Calculated properties

GaAl2P2N in P3m1; GGA-PBE; C44: 48.93 GPa; Poisson's ratio (Hill): 0.272; estimated Vickers hardness (empirical correlation): 7.710 GPa; aggregate compressional wave velocity V_P: 7.135 km s⁻¹; aggregate shear-wave velocity V_S: 3.995 km s⁻¹; θ_D from elastic constants: 512.1 K
Bi2RuFeO6 in R3, -2.4% biaxial strain in the (0001) plane; GGA-PBEsol; net magnetic moment μ: 0.39 μB per atom
TiSiN2O in P2_1, ε_biax = +3% in the (001) plane; r²SCAN; distance from silicon to the furthest atom in its first coordination sphere: 1.752 Å; strain component in the direction normal to (001): -2.959 %
InCu7O4 in P2/m, -1.5% biaxial strain in the (100) plane; r²SCAN (remark: doubtful); m_h* (harmonic average over directions): 1.110 m₀
Zn2SeS in P-4m2, ε_biax = +2% in the (001) plane; GW (G₀W₀@PBE); theoretical bandgap energy: 2.54 eV
orthorhombic PVO4 in Cmcm; PBE+U; net magnetic moment μ: 0.00 μB per atom
cadmium zinc sulfide (CdZnS2) in P3m1; MACE-MPA-0 (machine-learned potential); cell volume per atom: 23.1 Å3/atom
LiFeAs in P4/nmm, spins ferromagnetic; r²SCAN; net magnetic moment μ: 0.72 μB per atom